We ran DFT-LDA on wurtzite InP (P6_3mc, no. 186) and found that its second-order elastic constant C44 is 27.99 GPa, its Poisson's ratio (Voigt–Reuss–Hill average) is 0.297, its Vickers hardness predicted by an empirical model is 5.125 GPa, its longitudinal sound velocity v_l (polycrystalline) is 4.883 km/s, its polycrystalline transverse sound velocity is 2.625 km/s and its Debye temperature derived from elastic moduli is 300.1 K. Experiment gives InP (F-43m) a Poisson's ratio of 0.36, a longitudinal speed of sound of 5.13 km/s and a Debye temperature of 321 K. Experiment gives InP (sphalerite, F-43m) a Knoop hardness of 535 kgf/mm² (H15 load). Experiment gives InP (zincblende, F-43m) a transverse speed of sound of 3.103 km/s (300 K, one of two shear modes).
We ran PET-OMat-S (machine-learned potential) on Zn2TeSe (I-42d, no. 122) and found that its second-order elastic constant C44 is 32.84 GPa, its ω_max(Γ) of the simulation cell is 195.4 cm⁻¹, its Poisson's ratio (Voigt–Reuss–Hill average) is 0.289, its longitudinal sound velocity v_l (polycrystalline) is 3.874 km/s, its polycrystalline transverse sound velocity is 2.112 km/s and its Debye temperature derived from elastic moduli is 235.3 K.
We ran PET-MAD-S 1.6 (machine-learned potential) on InAu3Cu3Ag (P-6m2, no. 187) (periodic 1/1 multilayer) and found that its second-order elastic constant C44 is 29.40 GPa, its ω_max(Γ) of the simulation cell is 178.9 cm⁻¹, its Poisson's ratio (Voigt–Reuss–Hill average) is 0.426, its longitudinal sound velocity v_l (polycrystalline) is 3.218 km/s, its polycrystalline transverse sound velocity is 1.157 km/s and its Debye temperature derived from elastic moduli is 155.4 K.
We ran MACE-MPA-0 (machine-learned potential) on Al2Cr5Mo (P-4m2, no. 115) and found that its second-order elastic constant C44 is 86.95 GPa, its ω_max(Γ) of the simulation cell is 353.8 cm⁻¹, its Poisson's ratio (Voigt–Reuss–Hill average) is 0.261, its longitudinal sound velocity v_l (polycrystalline) is 6.946 km/s, its polycrystalline transverse sound velocity is 3.951 km/s and its Debye temperature derived from elastic moduli is 558.0 K.